N12 gives an Au-for-Co substitution (Au_Co) (site 2 of 3) in tetragonal Co5Al4Ge in P4/mmm (1/20 substitution) a near-Fermi-level density of states (DOS, window half-width ≈ 0.4 eV) of 0.548 states/eV per atom, an electron spin polarization in an energy window around EF of 7.45 %, a total spin magnetic moment of the cell of 6.507 μ_B and a largest single-site spin moment (m_max) of 0.606 μ_B. GGA-PBEsol gives a Co-for-Cu substitution (Co_Cu) in tetragonal CaCuSn in P4/nmm (1/8 substitution) a near-Fermi-level density of states (DOS, window half-width ≈ 0.4 eV) of 0.538 states/eV per atom, an electron spin polarization in an energy window around EF of -8.11 %, a total spin magnetic moment of the cell of 1.596 μ_B and a largest single-site spin moment (m_max) of 1.132 μ_B. r²SCAN gives Ti5ZnGa2 in I4/mmm an a of 3.998 Å, a c-axis lattice parameter of 15.80 Å, a density ρ of 5.838 g cm⁻³, a mean nearest-neighbour (NN) spacing of 2.787 Å and a separation of the closest pair of atoms of 2.774 Å. GGA-PBEsol predicts that tetragonal Mg2ZnGa9 in P4/mmm has an a of 4.121 Å and a c-axis lattice parameter of 12.33 Å.